{"formula": "Pt2PdGa", "sg": "Fmmm", "xc": "HSE06", "calculated band gap [eV]": 0.00}
{"formula": "TiGeSn2S4Se4", "sg": "P1", "xc": "LDA", "remark": "doubtful", "energy of mixing from GeSnS2Se2 and TiSnS2Se2 in the Cm structure [meV/atom]": 11.62}